compound & space group & system & method & nearest-neighbour Se–O distance, charge state +2 [angstrom] & Se off-site displacement, q = +2 [angstrom] & nearest-neighbour Se–Mo distance, charge state 0 [angstrom] & Se off-site displacement, q = 0 [angstrom] \\
\hline
alpha-MoO3 & Pnma & selenium on the oxygen site, Wyckoff 4c, CN = 1 (Mo), d_avg = 1.67 Å & HSE06 & 1.79 & 0.52 & 2.16 & 0.26 \\